Calculations on a neutral O-site vacancy (VO) (next to 1 Ta and 1 Ti) in K3TiTa2O9 in P-3m1, #164 (30-atom supercell, elemental reference states) with r2SCAN+rVV10 yield a defect formation enthalpy ΔH_f of 0.10 eV.

Calculations on a (101)-oriented Ni3InAl2 surface in P4/mmm, #123 (slab thickness = 11.1 Å) with LDA yield a density of states within about 0.2 eV of the Fermi energy of 0.500 states/eV per atom.

Calculations on a (10-10)-oriented Ta2Co3Sn surface in P63/mmc, #194 (slab thickness = 12.9 Å) with HSE06 yield a computed bandgap energy of 0.00 eV.

With PET-OMat-S (machine-learned potential), we obtain for NdIr2Ge2 in P4/nmm, #129 a V/N of 18.6 Å³ per atom.

With vdW-DF2, we obtain for HfZrPd2Cu2Al2 in P-4m2 a density of states within about 0.4 eV of the Fermi energy of 0.418 states/eV per atom.

Calculations on a neutral Hf-site vacancy (VHf) (site 1 of 2) in Hf3Ta2C5 in C2/m, #12 (30-site supercell) with r2SCAN yield an average nearest-neighbor outward relaxation at the defect site of 0.081 Å and a largest displacement magnitude among host-lattice atoms of 0.082 Å.

Calculations on Hg2Mo2Ni3Ir in I4mm, #107 with RPA@r2SCAN yield a formation energy per atom of 0.08 eV/atom.

Calculations on a neutral La-site vacancy (VLa) in Sr2LaMn2O7 in I4mm, #107 (48-site supercell) with PBEsol (remark: doubtful: the average over energy may be far from the value at the Fermi level itself, and can even change the other way) yield a density of states within about 0.4 eV of the Fermi energy of 0.125 states/eV per atom.

With r2SCAN, we obtain for a neutral Pt vacancy (next to 12 Pt) in Pt7Sb in Fm-3m (32-atom cell, Pt-rich) a defect formation enthalpy ΔH_f of 0.94 eV.

Calculations on YCo2Zn in R3m, #160 with PBEsol+DMFT yield a largest screened d-shell local moment in the paramagnetic phase of 0.581 μB and a largest unscreened (instantaneous) d-shell local moment of 1.495 μB.

With PBEsol, we obtain for Te substituting for I (site 2 of 2) in a sheet of Bi2SSeI2 (1 in 12) a substitution energy E_sub of 1.84 eV.

With HSE06, we obtain for a neutral Ag interstitial in AgBO2 in C2/m (32-atom cell) a computed width of the largest electronic gap close to E_F of 2.197 eV and a computed gap between the highest occupied and lowest unoccupied levels of 0.000 eV.